We ran HSE06+D3 on a 2D form of Se2Te (R-3m, #166) (2L) and found that its theoretical E_g^dir is 1.222 eV.

We ran HSE06 on a (100)-oriented Ir5Ta surface (Cmmm, #65) (t_film = 3.9 Å) and found that its N(E) within ~0.2 eV of E_F is 0.873 states/eV per atom.